DFT results

## AgTlTe [F4̄3m]
PBEsol results
theoretical least direct gap: 0.49 eV

## ReKN₂ [P6₃/mmc]
r2SCAN+rVV10 results
bulk modulus: 193 GPa

## Li₅SeS₂ [C2/m]
r2SCAN results
density: 2.13 g/cm³
cohesive energy: 3.37 eV/atom

## tungsten oxytrichloride (WOCl₃) [C2]
r2SCAN+U+rVV10 results
volume: 25.4 Å³ per atom